DFT results

DFT (r2SCAN) run on KNaPtH₆ (P312) finished: energy above hull = 77 meV/atom, cohesive energy = 2.78 eV/atom, density = 3.36 g/cm³, formation energy with spin-orbit coupling = -0.385 eV/atom
r2SCAN+rVV10 run on C₉H₁₄Br₅Cu₂N (P1̄) finished: net magnetic moment = 0.00 μB/atom
r2SCAN+U+rVV10 run on Fe₃(SO₄)₂(OH)₅·2H₂O (P1) finished: hole mass (at 21° from [10−1]) = 3.2 m_e, hole mass (at 20° from the normal to the ac plane) = 8.4 m_e, hole mass (at 9° from [101]) = 20 m_e
r2SCAN+U shifted to the HSE06 gap run on NaCeTi₂O₆ (R32) finished: refractive index at long wavelengths = 2.26, electronic permittivity = 5.10, refractive index at 589 nm = 2.45, birefringence at long wavelengths = 0.019, birefringence at 589 nm = 0.004, onset of direct absorption at 1 per μm = 2.13 eV
DFT (r2SCAN) run on ZrFe2Pd8 (C2/m) finished: volume = 15.0 Å³/atom
r2SCAN+rVV10 run on K2AgPS4 (P-1) finished: mean electron effective mass = 1.20 m_e
DFT (r2SCAN) run on YZnAsO (R3̄m) finished: elastic constant (C11) = 180 GPa, elastic constant (C12) = 66.3 GPa, elastic constant (C13) = 52.8 GPa, elastic constant (C33) = 182 GPa, elastic constant (C44) = 47.4 GPa, elastic constant (C14) = -3.9 GPa
r2SCAN+rVV10 run on C₈H₁₂O₂ (P1̄) finished: electron mass (at 3° from b) = 2.6 m_e, electron mass (at 5° from a) = 45 m_e
DFT (r2SCAN) run on YTiIr₂ (Fm3̄m) finished: plasma frequency = 4.54 eV, rms Fermi velocity = 4.09 ×10⁵ m/s, resistivity times mean free path = 10.7 ×10⁻¹⁶ Ω m², spin polarisation of current = 53 %
DFT (r2SCAN) run on Au₇In₃ (P3̄c1) finished: colour CIELAB (L*) = 88, colour CIELAB (a*) = -1, colour CIELAB (b*) = 1, colour CIELAB (C*) = 1
DFT (r2SCAN) run on Ga₄Al (P4/mmm) finished: electrons per atom (filled shells, Ga 4s) = 1.1, band centre from the Fermi level (filled shells, Ga 4s) = -5.83 eV, electrons per atom (filled shells, Ga 4p) = 1.9, band centre from the Fermi level (filled shells, Ga 4p) = -3.57 eV, electrons per atom (filled shells, Al 3p) = 2.0, band centre from the Fermi level (filled shells, Al 3p) = -4.94 eV
r2SCAN+rVV10 shifted to the HSE06 gap run on RbBeAs (C2/m) finished: refractive index at long wavelengths = 2.40, electronic permittivity = 5.74, refractive index at 589 nm = 2.66, birefringence at long wavelengths = 0.484, birefringence at 589 nm = 0.740, onset of direct absorption at 1 per μm = 2.72 eV
hybrid DFT (HSE06) run on As8Te3 (R-3m) finished: calculated band gap = 0.00 eV
DFT (r2SCAN) run on HfMn₄Ga (F4̄3m) finished: electrons per atom (filled shells, Hf 5d) = 3.2, band centre from the Fermi level (filled shells, Hf 5d) = -2.30 eV, electrons per atom (filled shells, Mn 3d) = 5.8, band centre from the Fermi level (filled shells, Mn 3d) = -2.34 eV, electrons per atom (filled shells, Ga 4s) = 1.2, band centre from the Fermi level (filled shells, Ga 4s) = -7.25 eV
r2SCAN+rVV10 run on CsScUS5 (Cmcm) finished: bulk over shear modulus = 2.15, longitudinal sound speed = 3.68 km/s, transverse sound speed = 1.97 km/s, mean sound speed = 2.20 km/s, Debye temperature = 222 K, minimum lattice thermal conductivity = 0.49 W/(m K)
DFT (r2SCAN) run on Sr₄RhNbO₈ (Cmmm) finished: electron density of states mass = 1.5 m_e, effective density of conduction states at 300 K = 4.5e+19 per cm³, distance to the next conduction band = 0.73 eV, hole mass = 1.9 m_e, hole density of states mass = 4.2 m_e, effective density of valence states at 300 K = 2.1e+20 per cm³
r2SCAN+U run on FeTi3(PO4)6 (R3) finished: volume = 13.6 Å³/atom
DFT (r2SCAN) run on Li₃ZrV₂S₆ (C2/m) finished: electron mass (along b) = 14 m_e, electron mass (at 8° from a) = 26 m_e
DFT (r2SCAN) run on Pd₈SbAs₂ (C2/m) finished: calculated band gap with spin-orbit coupling = 0.00 eV
DFT (r2SCAN) run on ScZrPd (Cmcm) finished: states at the Fermi level per eV per atom of its element (Sc 3d) = 0.58, states at the Fermi level per eV per atom of its element (Zr 4d) = 1.11, states at the Fermi level per eV per atom of its element (Pd 4d) = 0.14
r2SCAN+U run on MoSi2O6 (C2/c) finished: Curie temperature = 17 K, mean field temperature = 35 K, Curie Weiss temperature = 35 K, magnon bandwidth = 17 meV, spin wave stiffness = 17 meV Å², exchange stiffness = 0.12 pJ/m
r2SCAN + spin-orbit coupling run on C₁₅H₉I₂N (P1̄) finished: r2SCAN gap with the coupling = 2.74 eV
r2SCAN+rVV10 run on Rb₂H₂Se (C2/c) finished: field gradient Vzz (Rb) = 1.30 ×10²¹ V/m², field gradient's asymmetry (Rb) = 0.16, quadrupole coupling size (Rb) = 4.20 MHz, highest NQR line (Rb) = 2.11 MHz, field gradient Vzz (H) = 3.04 ×10²¹ V/m², field gradient's asymmetry (H) = 0.00
DFT (r2SCAN) run on Ti₆MoSb₂ (P6̄2m) finished: volume = 18.2 Å³/atom
r2SCAN+rVV10 run on SbSiSe₃ (R3̄) finished: bulk over shear modulus = 1.96, longitudinal sound speed = 3.17 km/s, transverse sound speed = 1.75 km/s, mean sound speed = 1.95 km/s, Debye temperature = 195 K, minimum lattice thermal conductivity = 0.42 W/(m K)
DFT (r2SCAN) run on SrPdCuP₂ (I4̄m2) finished: bulk modulus = 103 GPa
DFT (r2SCAN) run on Ti₃Au₂Ga (P4/mmm) finished: mean interband ε2 from 800 to 2500 nm = 31
r2SCAN+rVV10 run on C16H12ClFO3S (P-1) finished: distance to the next valence band = 0.02 eV
DFT (r2SCAN) run on Sr₂Rh₃Sn₅ (Ibam) finished: states at Fermi level with spin-orbit coupling = 0.59 per eV per atom
DFT (r2SCAN) run on HfNbAg (P4/nmm) finished: mean Bader charge (Hf) = 1.01 e, mean Bader charge (Nb) = -0.27 e, mean Bader charge (Ag) = -0.74 e
DFT (r2SCAN) run on CsZn₃F₉ (P6/mmm) finished: permittivity at 633 nm (ε1) = -0.74, permittivity at 633 nm (ε2) = 1.6
r2SCAN+rVV10 run on C₂₄H₂₀AsI (I4̄) finished: quadrupole coupling size (I) = 66.1 MHz, highest NQR line (I) = 19.8 MHz